Q: What does LAK on r2SCAN geometries give for an O atom (bonded to 1 In, 1 Ga and 1 Zn; 2.84 Å from the defect) at an O vacancy (charge 0; the missing O was bonded to 2 In, 1 Ga and 1 Zn; nearest metals In at 1.8 Å, Zn at 1.9 Å, In at 2.3 Å, Zn at 3.2 Å and Ga at 3.2 Å) in amorphous indium gallium zinc oxide with an atomic ratio of In:Ga:Zn = 1:3:2 (remark: such values missed their lab check; a learned potential made the glass; includes a lasting rearrangement of the glass)?
A: The nuclear quadrupole coupling constant C_Q of ¹⁷O is 3.53 MHz.

Q: What does DFT-PBEsol give for polar Pca2₁ Hf<sub>0.5</sub>Zr<sub>0.5</sub>O<sub>2</sub> containing Zn on 3.12% of cation sites together with compensating O-site vacancies on 1.56% of O sites (biaxially strained (-2%) (111) film, single Zr<sub>16</sub>Hf<sub>15</sub>ZnO<sub>63</sub> SQS, coherent polarization reversal, O-crossing path through Pbcm (cation planes traversed)) (remark: not checked against measurements)?
A: The polarisation switching barrier is 131.3 meV per formula unit, the total energy change on polarization reversal with the dopant configuration frozen is 1.2 meV per formula unit and the half the switched polarization along c is 64.6 μC/cm2.

Task: estimate the rev-vdW-DF2 result for the band of the O-H stretch of OH bonded to Hf and Ti (one mode per cell) at the reacting site after the step Hf-O-H* + TiCl4 → Hf-O-TiCl3* + HCl (earlier: HfCl4 binds at O-H and loses Cl as HCl, then H2O replaces the grafted group's Cl with OH, releasing HCl (three times)) on α-cristobalite SiO<sub>2</sub>(101) surface with 4.9 single silanol groups per nm² (1.6 nm² supercell) (remark: the product may have lower forms).
Answer: avg. bond length (stretching bonds) 0.973 Å

Q: What does HSE06-D3(BJ)//r2SCAN+rVV10 give for the etch step (*Ge)GeH3 + H2O(g) → *GeH + GeH3(OH)(g) (H2O breaking the last Ge-Ge back bond) on Ge(111), with one H on each top Ge atom (1.25 nm² cell) (remark: its k-points omit Γ, so the gap may be too wide)?
A: The calculated band gap of the thin slab before the reaction step, including surface states is 1.82 eV, the energy of the highest occupied state of the initial slab, referenced to vacuum is -4.85 eV, the position of the slab's lowest empty level prior to reaction, with the vacuum level set to zero is -3.04 eV, the calculated thin-slab energy gap at the reaction saddle point, taking surface states into account is 1.77 eV, the calculated thin-slab band gap including surface states after the reaction step and removal of any gaseous product is 1.82 eV and the E<sub>HOMO</sub> − E<sub>vac</sub> of the slab (after the step, any gaseous product desorbed) is -4.87 eV.

Q: What does DFT (r2SCAN) give for Au diffusion by exchange with a vacancy in NbN in No. 187 (Nb sublattice, paired with V_Nb, rich limits at the elemental references or the onset of spontaneous vacancy formation, other compounds not considered) (remark: this method missed its lab check; diffusion in real samples may be far faster)?
A: The activation energy of diffusion with equilibrium vacancies, Nb-rich is 5.90 eV and the activation energy of diffusion with equilibrium vacancies, N-rich is 3.24 eV.

Task: estimate the PBEsol ΔSCF on r2SCAN+rVV10 geometries result for an N atom (bonded to 2 C and Sn; N-C 1.44 Å, N-Sn 2.04 Å) of intact adsorbed Sn(NMe2)4 on pristine (0001) facet of β-phase Si<sub>3</sub>N<sub>4</sub> (adsorbate coverage of 0.67 per nm²) (remark: not checked against measurements; the surface is metastable, as it has a lower form).
Answer: N 1s XPS peak shift in binding energy, referenced to the N site bonded to 2 C and Sn in the gas-phase TDMASn precursor 0.60 eV

Q: What does DFT (r2SCAN) give for Mg-Si co-doped wurtzite AlN with 8.33% Mg and 8.33% Si on the cation sites ((0001) film, equibiaxial strain -1%, one SQS realization (Al<sub>40</sub>Mg<sub>4</sub>Si<sub>4</sub>N<sub>48</sub>), lowest unconstrained path found for polarization switching in 48 f.u.) (remark: not checked against measurements)?
A: The polarisation switching barrier is 82.9 meV per formula unit.

Q: What does DFT-PBEsol give for an ordered alloy with Al on 1 of 8 Ti sites in TiN in Fm-3m (neutral Ti7AlN8 cell of symmetry Fm-3m, in tension along [100], other stresses relaxed) (remark: not checked against measurements; earlier instabilities weren't tested; the pure host has one before its peak)?
A: The ideal tensile strength (ITS, first local maximum in true stress) is 34.5 GPa, the engineering tensile strain at peak stress is 15 % and the relative change in theoretical tensile strength σ<sub>th</sub> vs. the pure host is -2.8 %.

Task: estimate the optB88-vdW on rev-vdW-DF2 geometries result for an ordered monolayer of the thiol C12H10S (R-SH → RS* + H*, R = biphenyl-4-yl, H* on a surface anion) on bare rutile TiO2(110) (3.49 molecules per nm², 2 per cell) (remark: this kind of calculation missed its lab check; sensitive to the slab's thickness; such changes were mostly too negative).
Answer: ΔWF upon coating (vacuum-level offset, band bending not included) -0.84 eV

Task: estimate the DFT (r2SCAN) result for an O atom (bonded to 2 In, 1 Ga and 1 Zn at 2.06 to 2.17 Å) in amorphous In-Ga-Zn oxide (In:Ga:Zn = 2:1:2) (defect-free, quenched sample 7) (remark: such values missed their lab check; a learned potential made the glass).
Answer: nuclear quadrupole coupling constant C_Q of ¹⁷O -3.02 MHz and quadrupole asymmetry parameter η 0.32

Task: estimate the rev-vdW-DF2 on r2SCAN+rVV10 geometries result for the reaction Si-O + NH3 → Si-NH2 + H-O of one molecule with one Si-O bond in ZrSiO<sub>4</sub> (amorphous) (for one representative 1.64 Å Si–O bond, attacked Si coordinated by 4 O, leaving O by 2 Si, Si–O–Si angle 120°) (remark: not checked against measurements; a learned potential made the glass; other bonds change too; the search is unsure in glasses with a metal).
Answer: reactant complex energy with respect to the isolated molecule and the empty glass -0.42 eV

Q: What does LAK on r2SCAN geometries give for an O atom (bonded to 3 In and 1 Zn; 3.76 Å from the defect) (the higher in coupling of 2 such) at interstitial H (charge -1; as a hydroxyl; nearest metals Zn at 2.3 Å, Zn at 2.4 Å, Ga at 2.7 Å, Zn at 2.9 Å and Ga at 3.0 Å) in amorphous In-Ga-Zn oxide (In:Ga:Zn = 2:1:3) (remark: such values missed their lab check; a learned potential made the glass; it may ionize in a larger cell; metals trap two of the electrons, and in HSE06 such forms are almost never as stable as charge +1)?
A: The nuclear quadrupole coupling constant C_Q of ¹⁷O is 2.21 MHz.

Task: estimate the RPBE on r2SCAN geometries result for one impact of a neutral 25 eV Ar atom on monolayer WS<sub>2</sub> (at normal incidence, aiming point 0.1 Å from the highest-lying atom (S), impact line 0.10 Å from top S and 1.73 Å from W 1.6 Å deeper than the top, slab temperature 0 K, at the maximum of the force on the projectile) (remark: not checked against measurements; one trajectory, not a mean).
Answer: potential energy relative to the slab at rest and the projectile at infinity 13.10 eV

Q: What does transition-state theory with Eckart tunneling on ωB97M-V//ωB97X-D3(BJ) give for the protonolysis reaction SiBr<sub>4</sub>(g) + PH<sub>3</sub>(g) → PH<sub>2</sub>SiBr<sub>3</sub>(g) + HBr(g) (remark: this method missed its lab check on rates)?
A: The log10 of the reaction efficiency k/k<sub>coll</sub> at 100 °C in the high-pressure limit is -25.7, the log10 of the reaction efficiency k/k<sub>coll</sub> at 200 °C in the high-pressure limit is -21.2, the log10 of the reaction efficiency k/k<sub>coll</sub> at 300 °C in the high-pressure limit is -18.2 and the log10 of the reaction efficiency k/k<sub>coll</sub> at 400 °C in the high-pressure limit is -16.0.

Task: estimate the hybrid DFT (HSE06) result for a Ge–N defect pair (Ge<sub>La</sub>–N<sub>O</sub>) in hexagonal La<sub>2</sub>O<sub>3</sub> in No. 164 (charge +1, spin 1/2, on the O site with 4 La at a mean 2.39 Å, about C1 symmetry, nucleus: La with 7 O at 2.34 to 2.88 Å and 1 N at 3.04 Å, 3.04 Å from the atom with the most spin) (remark: this charge is never the stable one; the isotropic part lacks core polarization).
Answer: A<sub>iso</sub>(¹³⁹La) -12.0 MHz and axial component T of the ¹³⁹La A-tensor (A∥ = a<sub>iso</sub> + 2T) -0.32 MHz

Task: estimate the DFT (r2SCAN) result for a Zn atom (neighbours O at 1.88, 1.89 and 1.95 Å; nearest metal Ga at 2.95 Å; 2.3 Å from the defect) at an O vacancy (charge +2; the missing O was bonded to 1 Ga and 3 Zn; nearest metals Zn at 2.2 Å, Zn at 2.3 Å, Zn at 2.3 Å, Ga at 2.7 Å and Zn at 3.2 Å) in amorphous indium gallium zinc oxide with an atomic ratio of In:Ga:Zn = 1:1:2 (remark: not checked against measurements; a learned potential made the glass; without the cell's charged background, about 0.2 eV higher per unit of positive charge; with the core hole its sign may differ).
Answer: initial-state Zn 1s core-level shift (CLS) from the mean Zn binding energy in the defect-free film 1.02 eV and initial-state chemical shift of the Zn 1s XPS binding energy from the same atom's defect-free value 1.17 eV

Q: What does hybrid DFT (HSE06) give for a vanadium atom occupying a Si lattice site in sinoite (Si<sub>2</sub>N<sub>2</sub>O) (charge 0, spin 1/2, about C1 symmetry, nucleus: Si with 1 O at 1.62 Å and 3 N at 1.71 to 1.73 Å, 3.07 Å from the atom with the most spin) (remark: the isotropic part lacks core polarization)?
A: The Fermi-contact hyperfine coupling a for silicon-29 is -10.3 MHz and the ²⁹Si anisotropic hyperfine parameter b (with A∥ = a + 2b) is -0.72 MHz.

Q: What does r2SCAN+rVV10 give for the band of the antisymmetric deformation of CH3 bonded to Al (2 modes per cell) at the reacting site after the step AlMe2(OiPr) → AlMe(OiPr)* + Me* on clean Ru(0001) (1.0 nm² supercell) (remark: such values missed their lab check in r2SCAN+rVV10; the product may have lower forms)?
A: The intensity-weighted ⟨ν̃_harm⟩ is 1428 1/cm and the harmonic frequency ω of the deuterated analog (D for H) is 1032 1/cm.

Q: What does RPBE on rescaled rev-vdW-DF2 geometries give for Rh in place of one Ta atom 3.3 Å below the N-terminated ε-TaN(10-11) surface (remark: the same calculation in rev-vdW-DF2 missed its lab check on pure metals)?
A: The Rh-for-Ta substitution energy vs. solid rhodium and tantalum is 2.93 eV.

Q: What does HSE06 on r2SCAN geometries give for an O atom (bonded to 2 In and 2 Zn; 2.81 Å from the defect) at an O vacancy holding one H (charge -1; as H on metal; the missing O was bonded to 2 In and 2 Zn; nearest metals Zn at 2.1 Å, Zn at 2.2 Å, In at 2.5 Å, In at 2.5 Å and In at 3.2 Å) in amorphous In-Zn-O with In:Zn = 2:1 (remark: such values missed their lab check; a learned potential made the glass; the structure isn't a minimum in HSE06; it may ionize in a larger cell; metals trap two of the electrons, and in HSE06 such forms are almost never as stable as charge +1; includes a lasting rearrangement of the glass)?
A: The nuclear quadrupole coupling constant C_Q of ¹⁷O is 1.39 MHz.

Task: estimate the r2SCAN+rVV10 result for polar Pca2₁ Hf<sub>0.5</sub>Zr<sub>0.5</sub>O<sub>2</sub> with cation-site fractions of 6.25% Zn and 6.25% W (zero external stress, one Hf<sub>14</sub>Zr<sub>14</sub>Zn<sub>2</sub>W<sub>2</sub>O<sub>64</sub> SQS supercell, one domain, index 1 for the long axis and 3 for the polar axis, pointing along P relative to fluorite) (remark: not checked against measurements).
Answer: elastic stiffness C<sub>11</sub> 343 GPa, elastic stiffness C<sub>22</sub> 376 GPa, elastic stiffness C<sub>33</sub> 370 GPa, elastic stiffness C<sub>23</sub> 125 GPa, elastic stiffness C<sub>13</sub> 100 GPa and elastic stiffness C<sub>12</sub> 133 GPa

Task: estimate the r2SCAN molecular dynamics result for a knocked-on carbon atom in SiC in No. 216 (primary knock-on atom with 4 bonds to Si, directed along [-0.2 -1 -0.57], 29° from head-on with a bonded neighbor, aimed 0.9 Å wide of the Si atom 1.6 Å ahead, 184-atom system at 0 K) (remark: not checked against measurements; the damage lies in a narrow window, as a stronger kick left none; from the kinematics of one head-on collision with a free atom).
Answer: lowest Xe ion impact energy that can deliver the threshold recoil for any residual damage 111 eV and minimum incident electron energy to transfer the threshold displacement energy (any surviving defect) 162 keV

Q: What does transition-state theory on RPBE with r2SCAN+rVV10's prefactor give for one Ag adatom on the Cu(100) surface biaxially compressed by 1.5% (remark: not checked against measurements)?
A: The surface-diffusion hop rate per path, lowest-barrier direction, 25 °C is 9.9e+06 s⁻¹, the surface-diffusion hop rate per path, lowest-barrier direction, 100 °C is 1.2e+08 s⁻¹, the surface-diffusion hop rate per path, lowest-barrier direction, 250 °C is 2e+09 s⁻¹ and the surface-diffusion hop rate per path, lowest-barrier direction, 400 °C is 9.5e+09 s⁻¹.

Task: estimate the DFT (r2SCAN) result for migration of the Na interstitial in V<sub>2</sub>AlC in No. 194 (remark: not checked against measurements).
Answer: migration barrier within the (001) plane 0.19 eV, upper bound on the 3D migration barrier 5.68 eV and transition-state solution energy of Na, highest saddle, vs. elemental bulk Na 6.60 eV